Computed values

The Ta interstitial in diamond cubic Si in Fd-3m (charge 0, spin 1/2, about C3v symmetry, nucleus: Si with 4 Si at 2.35 to 2.48 Å and 1 Ta at 2.73 Å, 2.73 Å from the atom with the most spin, mean of 3 alike) was studied in HSE06 (remark: sensitive to the k-mesh; the isotropic part lacks core polarization), where its principal ²⁹Si hyperfine value (smallest in size) equals 1.28 MHz, its principal ²⁹Si hyperfine value (middle in size) equals 1.77 MHz and its principal ²⁹Si hyperfine value (largest in size) equals -26.7 MHz. Antisite Si on the N sublattice in β-Si3N4 in P63/m (charge +2, spin 1/2, on the N site with 3 Si at a mean 1.73 Å, about C1 symmetry, nucleus: Si with 3 N at 1.68 to 1.70 Å and 1 Si at 2.33 Å, 2.33 Å from the atom with the most spin) was studied in HSE06 (remark: the isotropic part lacks core polarization), where its principal ²⁹Si hyperfine value (smallest in size) equals -49.0 MHz, its principal ²⁹Si hyperfine value (middle in size) equals -50.2 MHz and its principal ²⁹Si hyperfine value (largest in size) equals -108 MHz. Within HSE06, interstitial C neighboring the N interstitial in 4H-SiC (4H polytype, charge 0, spin 1/2, about C1 symmetry, nucleus: Si with 4 C at 1.85 to 1.90 Å, 2.76 Å from the atom with the most spin) (remark: this charge is never the stable one; the isotropic part lacks core polarization) is found to have a principal ²⁹Si hyperfine value (smallest in size) of -105 MHz, a principal ²⁹Si hyperfine value (middle in size) of -106 MHz and a principal ²⁹Si hyperfine value (largest in size) of -128 MHz. Si-site As neighboring the H interstitial in α-quartz SiO2 (charge -1, spin 1/2, about C1 symmetry, nucleus: Si with 4 O at 1.60 to 1.63 Å, 3.04 Å from the atom with the most spin) was studied in HSE06 (remark: this charge is never the stable one; the isotropic part lacks core polarization), where its principal ²⁹Si hyperfine value (smallest in size) equals -10.3 MHz, its principal ²⁹Si hyperfine value (middle in size) equals -10.5 MHz and its principal ²⁹Si hyperfine value (largest in size) equals -13.5 MHz. A N monovacancy in sinoite (Si2N2O) (charge +2, spin 1/2, about C1 symmetry, nucleus: Si with 1 O at 1.59 Å and 2 N at 1.68 to 1.69 Å, 3.09 Å from the atom with the most spin) was studied in HSE06 (remark: this charge is never the stable one; the isotropic part lacks core polarization), where its principal ²⁹Si hyperfine value (smallest in size) equals -118 MHz, its principal ²⁹Si hyperfine value (middle in size) equals -119 MHz and its principal ²⁹Si hyperfine value (largest in size) equals -177 MHz. Within HSE06, Ga-site Si neighboring a Ga monovacancy in ZnGaInO4 in P2/m (Ga and Zn ordered in rows, charge -1, spin 1/2, about C1 symmetry, nucleus: Si with 4 O at 1.60 to 1.68 Å, part of the defect, 5.35 Å from the atom with the most spin) (remark: this charge is never the stable one; the isotropic part lacks core polarization) is found to have a principal ²⁹Si hyperfine value (smallest in size) of 0.10 MHz, a principal ²⁹Si hyperfine value (middle in size) of 0.13 MHz and a principal ²⁹Si hyperfine value (largest in size) of -0.14 MHz.